First-principles data

1. YIrAl (Pnma), (100) surface: r2SCAN E$_{vac}$ − E$_F$ 2.8 eV
2. monoclinic GeLa$_2$Pt (P2$_1$/m), (100) surface plane: r2SCAN E$_{vac}$ − E$_F$ 2.6 eV
3. monoclinic Co$_7$Ge$_2$ (P2$_1$/m), (010) surface plane: r2SCAN E$_{vac}$ − E$_F$ 4.8 eV
4. Y2Pt4GaPb (P-3m1, No. 164), (01-12) slab: PBEsol E$_{vac}$ − E$_F$ 4.0 eV
5. 1T-HfTe2 (P-3m1), (0001) surface: r²SCAN+D4 E$_{vac}$ − E$_F$ 4.9 eV
6. trigonal CrGaS$_3$ (P31c), (10-10) surface plane: r²SCAN+rVV10 E$_{vac}$ − E$_F$ 5.5 eV
7. orthorhombic C$_4$Hf$_3$W (Cmmm), (201) surface plane: r2SCAN E$_{vac}$ − E$_F$ 3.4 eV
8. Sc4Ge2AsSe (R-3m), (01-18) surface: r2SCAN E$_{vac}$ − E$_F$ 4.4 eV